Simulation summary

With ωB97M-V/SMD//B3LYP-D4, we obtain for the intermediate in the aqueous cleavage of the Ge-Ge bond of GeH2(GeH3)-GeH3 (a cluster model of germanium) by HF2⁻ (4 further explicit waters, etchant at 1 mol/L, direct path with no adduct; at this point: with the bond broken and a new group on the center) a WBI of the Ge–Ge bond to the leaving group of 0.08, a central Ge atomic charge (IAO) of 0.66 e, a leaving Ge atom charge (IAO) of -0.31 e and a Ge-F WBO (newly formed bond) of 0.48.